DFT results

monoclinic HfO2, aluminum-on-hafnium substitution, C1 geometry, q = -1 by PBEsol at r²SCAN's lattice → ⟨d(Al–O)⟩ over 2 O neighbors of the defect Al 1.900 Å
InGaZnO4 in P2/m, complex of interstitial oxygen and an aluminum-on-zinc substitution, Ga/Zn row ordering, q = -1, point group C1 by RPBE at r²SCAN's lattice (remark: further local modes may be missing) → mean Al–O distance over 2 neighbors of the defect Al atom in a 84-site cell with one k-point 1.780 Å